bare Si(100) showing the p(2×2) buckled-dimer structure, reaction MoCl5 → MoCl4* + Cl* (dissociative adsorption), 1.18 nm² simulation cell
functional: HSE06-D3(BJ)//r2SCAN+rVV10
remark: not checked against measurements; an electron probably moves on adsorption; the surface has already gained unpaired spins
precursor-state adsorption energy before reaction (negative = bound): -5.22 eV